Formula  Space group  Functional  E_form [eV atom⁻¹]
In3GaAl4O12  R3  GGA-PBEsol  -2.39
ZrSiC2  P3m1  GGA-PBEsol  -0.02
GaBSb2  R3m  PET-OMAD-S (machine-learned potential)  0.27
RuPd2NiSi8  Cm  PET-OMat-S (machine-learned potential)  -0.29